At the r²SCAN level, niobium phosphide (space group I41md) shows an average linear thermal expansion coefficient at 300 K of 5.5 ×10⁻⁶ K⁻¹, a mean CLTE, 300 K to 1000 K of 6.2 ×10⁻⁶ K⁻¹, a fully quasi-harmonic thermal expansion coefficient at 300 K of 5.6 ×10⁻⁶ K⁻¹, a mean Gruneisen coefficient γ(300 K) of 1.41, a rate of pressure rise with temperature at constant volume at 300 K of 3.1 MPa/K and a ΔV_ZP/V_static of 0.40 % of volume.